Simulation summary

α-As2Te3 in C2/m, interstitial Pt; r2SCAN+rVV10 (remark: the spin is unsure; a lower state may be missing); number of unpaired electrons in the +4 charge state: 0.0; number of unpaired electrons in the +3 charge state: 1; number of unpaired electrons in the +2 charge state: 0.0; number of unpaired electrons in the 0 charge state: 0.0; local magnetic moment on the Pt atom in charge state +3, within its PAW sphere: 0.17 Bohr magnetons
the reaction Ni(CH3CH(CH2)CH3)Cl* → NiCl* + CH3CH(CH2)CH3* on Al-terminated Ni2Al3(10-11); rev-vdW-DF2 (remark: this method puts whole depositions too far uphill); reaction energy relative to isolated adsorbed species, without coadsorbate interactions: -0.33 eV
2H-molybdenum ditelluride, gold on the molybdenum site (Au_Mo); r2SCAN+rVV10 (remark: this charge state isn't settled); gold Bader net charge at a total defect charge of +2: -0.37 e; gold Bader net charge at a total defect charge of -2: -0.38 e
bromine-modified monoclinic HfO2(-111) (formerly bare, O substituted by 2 Br, 0.8 per nm²), recoil ejection of HfBr from the surface, whole-group outward normal kick of HfBr (shared ligands counted), surface bonds 6 Hf-O + 1 Br-Hf, Hf depth 2.67 Å below the highest atom, 1.31 nm² cell at 0 K; RPBE on r2SCAN geometries (remark: not checked against measurements); unrelaxed removal energy of neutral HfBr (all atoms fixed): 18.83 eV
amorphous 1:3:6 indium-gallium-zinc oxide, O atom (bonded to 3 Zn; 3.86 Å from the defect) at interstitial H (charge +1; as a hydroxyl; nearest metals Zn at 2.5 Å, Zn at 2.5 Å, Zn at 2.6 Å, Ga at 3.1 Å and In at 3.6 Å); r²SCAN (remark: not checked against measurements; a learned potential made the glass; includes a lasting rearrangement of the glass; without the cell's charged background, about 0.2 eV higher per unit of positive charge; with the core hole its sign may differ); O 1s XPS binding energy shift (initial-state approximation) referenced to the mean of all O sites in the defect-free film: -0.51 eV; initial-state contribution to the O 1s binding energy shift, referenced to the same atom with no defect present: 0.09 eV
amorphous 2:1:3 indium-gallium-zinc oxide, Ga atom (bonded to 4 O; 3.20 Å from the defect) at an O vacancy holding one H (charge +1; as H on metal; the missing O was bonded to 1 In, 1 Ga and 1 Zn; nearest metals Zn at 1.9 Å, In at 2.2 Å, In at 3.0 Å, Zn at 3.1 Å and Zn at 3.1 Å); r²SCAN (remark: such values missed their lab check; a learned potential made the glass; includes a lasting rearrangement of the glass); ⁷¹Ga quadrupolar coupling constant C_Q: 13.8 MHz; electric field gradient asymmetry parameter: 0.58
the reaction SiH2I2* → SiHI2* + H* on Si-terminated C54-TiSi2(111) precovered with 10.3 Cl per nm², 1.36 nm² cell; rev-vdW-DF2 (remark: this method missed its lab check on clean surfaces' barriers; the surface itself rearranges; the layer rearranges into a lower form than its reference; the layer has a lower arrangement that the search missed; counts from the reactant's rearranged layer; may include a further rebuilding of the surface; the barrier may be too low, as DFT didn't follow the whole path); transition-state energy relative to the adsorbed reactant: 1.55 eV
amorphous ternary oxide containing indium and gallium in a mole ratio of 1 to 1, O atom (of those within 4 Å) whose 1s level changes most at an O vacancy holding one H (charge +1); LAK on r2SCAN geometries (remark: such values missed their lab check; a learned potential made the glass; some sites aren't minima in HSE06; some sites include a lasting rearrangement of the glass); site-averaged magnitude of C_Q for ¹⁷O (24 sites): 3.77 MHz; smallest absolute ¹⁷O quadrupole coupling constant C_Q among 24 sites: 1.07 MHz; 24-site maximum of the magnitude of C_Q = eQV_zz/h for O-17: 6.25 MHz; spread (1 s.d.) in the absolute value of the nuclear quadrupole coupling constant C_Q of ¹⁷O among 24 sites: 1.54 MHz; size of the quadrupole coupling C_Q of ¹⁷O, mean over the 4 sites where it's bonded to 3 Ga: 5.18 MHz; 5-site mean of the magnitude of C_Q = eQV_zz/h for O-17 bound to 2 In and 1 Ga: 5.41 MHz
gaseous Mg(OiPr)2, name: diisopropoxomagnesium; binary-encounter-Bethe (BEB) theory on G0W0 levels//ωB97X-D3(BJ) (remark: not checked against measurements); total electron impact ionisation cross-section at 10 eV: 0.117 Å²; total electron impact ionisation cross-section at 12 eV: 0.953 Å²; total electron impact ionisation cross-section at 15 eV: 3.30 Å²; total electron impact ionisation cross-section at 20 eV: 8.72 Å²; total electron impact ionisation cross-section at 30 eV: 16.5 Å²; total electron impact ionisation cross-section at 50 eV: 22.9 Å²
B at the coincidence interface of Mo(110) with two sheets of graphene, one solute atom per 1.12 nm², matched at 16:22 surface cells, rotated by 6.2°, graphene strained by -0.1% and -2.6%; rev-vdW-DF2 (remark: not checked against measurements; an idealized interface, with no sites tried inside the graphene); E_seg at the most stable segregation site, relative to an interstitial site in bulk Mo (negative if bound): -2.02 eV
bare anatase TiO2(001), etch step CH3Cl(g) → CH3 (on 1 O) + Cl (on 1 Ti), with the surface's Ti-O parted (CH3Cl breaking its C-Cl bond), surface unit cell of 1.28 nm²; r2SCAN+rVV10 (remark: not checked against measurements; the surface is metastable, as it has a lower form); energy barrier from the adsorbed state: 0.84 eV; transition-state energy relative to the separated reactants: 0.21 eV; E_b,rev: 1.70 eV
scission of Zr(C2H4)Cl3* into ZrCl3* and C2H4* on Al-terminated ZrAl3 (110) in the D0₂₃ (ZrAl3-type) structure; RPBE//rev-vdW-DF2 (remark: this method puts whole depositions too far uphill); reaction energy relative to isolated adsorbed species, without coadsorbate interactions: 0.35 eV
Pd-doped Σ13 (510)[001] symmetric tilt grain boundary in fcc Cu, 0.98 nm² per solute atom; PBEsol (remark: the same calculation in r2SCAN missed its lab check); lowest segregation energy, referenced to a substitutional site in bulk Cu (negative values favour segregation): -0.49 eV
surface step NH3* + O* → NH2* + OH* on the Hf/N-terminated (100) face of HfN; rev-vdW-DF2 (remark: not checked against measurements); reaction energy relative to isolated adsorbed species, without coadsorbate interactions: -0.64 eV
gaseous Hf(N(CH3)2)3(NH2NH); ωB97X-D3(BJ); dipole moment: 2.67 D
C/O co-substituted wurtzite-type AlN with anion fractions x_C = 2.08% and x_O = 2.08%, Al48CN46O cell relaxed to zero stress, spatially uniform P reversal passing through the layered hexagonal configuration; r²SCAN (remark: the same calculation in r2SCAN+rVV10 missed its lab check; real films switch at far lower fields); intrinsic coercive field from the maximum slope of the switching path, forward: 31.9 MV/cm; E_c,int from the path's maximum slope, backward direction: 32.0 MV/cm
ordered Hf0.5Zr0.5O2 in Pc, tantalum on the hafnium site complexed with a hydrogen interstitial (Ta_Hf–H_i), ordered alloy, ground-state structure in each charge state; HSE06 (remark: the supercell may bias an open shell's anisotropy; not checked against measurements); ε(0/-1) − E_VBM at ΔV/V = -1.5% (hydrostatic): 4.843 eV; ε(0/-1) − E_VBM at ΔV/V = +1.5% (hydrostatic): 4.722 eV; defect level E(0/-1) − E_v, (001) biaxial strain of -2%: 4.686 eV; (0/-1) charge transition level above the VBM at -1% strain under uniaxial stress along [100]: 4.759 eV; (0/-1) charge transition level above the VBM at +1% strain under uniaxial stress along [100]: 4.801 eV
amorphous ternary oxide containing gallium and zinc in a mole ratio of 1 to 2, Zn atom (bonded to 4 O; 3.38 Å from the defect) (the higher in shift of 2 such) at an O vacancy holding one H (charge +1; as H on metal; the missing O was bonded to 1 Ga and 2 Zn; nearest metals Ga at 1.8 Å, Zn at 1.9 Å, Zn at 2.4 Å, Zn at 3.3 Å and Zn at 3.4 Å); r²SCAN (remark: not checked against measurements; a learned potential made the glass; without the cell's charged background, about 0.2 eV higher per unit of positive charge; with the core hole its sign may differ); Zn 1s XPS binding energy shift (initial-state approximation) referenced to the mean of all Zn sites in the defect-free film: 0.46 eV; initial-state contribution to the Zn 1s binding energy shift, referenced to the same atom with no defect present: 0.10 eV
tetragonal ordered In0.5Al0.5P in P-4m2, hafnium on the aluminum site (Hf_Al); r2SCAN with HSE06 band edges + a polaron self-interaction correction (remark: spin-orbit coupling matters here, and is left out; less sure for a partly filled d or f shell; this method missed its lab check); (+/0) defect level above the top of the valence band: 1.66 eV; (+/0) defect level below the bottom of the conduction band: 0.61 eV
F_O-substituted α-Ga2O3 (R-3c) at an F fraction of 1.04% on the O site, 6.5×10²⁰ cm⁻³, periodically doped with neutral impurities, r2SCAN cell parameters from before doping, excluding SOC; TASK on r2SCAN geometries (remark: not checked against measurements); height of the Fermi level above the conduction band bottom: 0.822 eV
amorphous 2:3:1 indium-gallium-zinc oxide, O atom (bonded to 2 In and 2 Ga; 2.86 Å from the defect) at an O vacancy holding two H (charge 0; as two H on metals; the missing O was bonded to 1 In and 2 Ga; nearest metals Ga at 1.8 Å, In at 2.2 Å, Ga at 2.4 Å, Ga at 3.4 Å and Ga at 3.8 Å); r²SCAN (remark: such values missed their lab check; a learned potential made the glass); C_Q(¹⁷O): -3.53 MHz; electric field gradient asymmetry parameter: 0.85
aqueous PAA + HF oxidation of the Ge–Si bond of GeH3–SiH3, a SiGe cluster model, one-step oxidation by 1 molar preassociated etchant with 3 added explicit waters; ωB97M-V/C-PCM//B3LYP-D4 (remark: this method missed its lab check; ωB97M-V's barriers for Ge and SiGe are far above those from measured etch rates); maximum Gibbs energy rise from the reactants or any minimum to a later transition state at 25 °C: 132.5 kJ mol⁻¹; log10 of the Eyring rate constant per bond (s⁻¹) at 25 °C and 1 M preassociated etchant: -10.4
C on the O site near the a-SiO2/a-InGaZnO4 heterointerface (interface model 2), within non-crystalline InGaZnO4, 1.9 Å from interface no. 1; HISS (remark: one site in one model; shallow levels aren't counted; includes a wider rearrangement of the stack); stable charge state q for any E_F in the a-InGaZnO4 gap: 6 e
single N2 molecule on freestanding single-layer 1H-MoS2 with a one-ring pore removing three Mo and three S columns, chemisorbed; r2SCAN+rVV10 (remark: one such state, which may not be the lowest); COM–sheet midplane separation: 0.53 angstrom; lateral COM distance from the defect centre: 1.03 angstrom; tilt of the molecule's axis away from the membrane normal: 86 degrees; net Bader charge on the molecule: -0.21 e; closest N(molecule)···Mo(sheet) contact: 2.13 angstrom; r_NN of the molecule: 1.112 angstrom
near-interface Si dangling bond backed by three C, SiO2 on 4H-SiC(1-100), 0.2 Å into the 4H-SiC from interface 1, total charge 0, reaction: Si• + HF → Si-F + H; RPBE (remark: one path at one site in one model; the released atom ends up bonded, not free; a higher saddle may be missing; not checked against measurements); relative energy of the transition state (zero: separated neutral dangling bond and HF gas molecule): 0.80 eV
(101)-oriented α-cristobalite SiO2 with a single-silanol surface concentration of 4.9 × 10¹⁴ cm⁻², C atom (in C4H12NO3Si; bonded to 2 H, N and C; one of 2 alike) of the adsorbed product of the step O-SiH2(NEt2)* + O3 → O-SiH(NEt2)(OOOH)* (earlier: SiH2(NEt2)2 binds at O-H and loses NEt2 as HNEt2), at a coverage of 0.61/nm²; r2SCAN ΔSCF on r2SCAN+rVV10 geometries (remark: its lab check passed, but had no case like this; the product may have lower forms); E_B(C 1s) (adsorbate-free surface E_vac = 0, calibrated to one experimental line): 291.15 eV
amorphous InGaZnO4, O atom (bonded to 3 Ga; 2.48 Å from the defect) at an O vacancy holding one H (charge -1; as H on metal; the missing O was bonded to 1 In, 2 Ga and 1 Zn; nearest metals Ga at 1.5 Å, Zn at 1.7 Å, In at 2.4 Å, Ga at 2.5 Å and Ga at 2.9 Å); r²SCAN (remark: such values missed their lab check; a learned potential made the glass; it may ionize in a larger cell; metals trap two of the electrons, and in HSE06 such forms are almost never as stable as charge +1); C_Q(¹⁷O): 5.16 MHz; electric field gradient asymmetry parameter: 0.13
the gas-phase oxidative addition Ir(Me-amd)(CO)2 + HI → IrH(Me-amd)I(CO)2, Me-amd: N,N'-dimethylacetamidinate; ωB97X-D3(BJ); Hirshfeld partial charge on the Ir atom of the first reactant: 0.06 e; internuclear distance of the reacting I–H bond in the second reactant: 1.61 angstrom; Mayer bond order of the reacting I-H bond in the second reactant: 0.99; iodine partial charge in reactant 2 (Hirshfeld scheme): -0.06 e
2H-MoSe2 (P63/mmc) with a substitutional Sb_Se density of 3.2×10²⁰ cm⁻³ (1% of the Se sublattice), layered crystal in bulk form, neutral dopant superlattice, r2SCAN+rVV10 cell parameters of the undoped host, SOC excluded; TASK on r2SCAN+rVV10 geometries (remark: not checked against measurements); undoped-host energy of the conduction valley 0.25 of the way from K toward H, measured from the CBM: 0.032 eV; doping-induced change in the energy of the electron valley at 0.25 along the K→H line above the conduction band edge: 0.011 eV; depth of the valence valley at K below the valence band edge in the undoped host: 0.330 eV; change on doping in the depth of the valence valley at K below the valence band edge: -0.079 eV
interstitially incorporated La in amorphous SrTiO3, E_F = E_CBM − E_g/2; PBEsol on r2SCAN geometries (remark: not checked against measurements; a learned potential made the glass); minimum-energy charge state q: 3 e
amorphous ternary oxide containing gallium and zinc in a mole ratio of 2 to 1, O atom (bonded to 2 Ga and 1 Zn; 3.89 Å from the defect) at interstitial H (charge -1; as H on metal; nearest metals Ga at 1.6 Å, Ga at 2.5 Å, Ga at 2.9 Å, Ga at 3.0 Å and Ga at 3.2 Å); LAK on r2SCAN geometries (remark: such values missed their lab check; a learned potential made the glass; usually not the lowest form at this charge); C_Q(¹⁷O): 4.85 MHz
O vacancy near the interface of an amorphous Al2O3 layer on a WSe2 monolayer, interface 1, depth 4.8 Å into a-Al2O3, 3 aluminum neighbors; TASK (remark: one site in one model; a metastable level in HSE06; the same calculation in HSE06 missed its lab check); E(+1/0) − E_v, 1L-WSe2: 0.30 eV